We ran HSE06 on r2SCAN geometries on an O atom (bonded to 2 In and 1 Ga; 3.28 Å from the defect) at an O vacancy (charge +2; the missing O was bonded to 2 In and 1 Zn; nearest metals Zn at 2.4 Å, Zn at 2.8 Å, In at 2.9 Å, Ga at 3.9 Å and Zn at 4.0 Å) in low-density amorphous structure of InGaZnO₄ at 4.75 grams per cubic centimetre (remark: such values missed their lab check; a learned potential made the glass; includes a lasting rearrangement of the glass) and found that its quadrupole coupling C_Q of ¹⁷O is 6.05 MHz.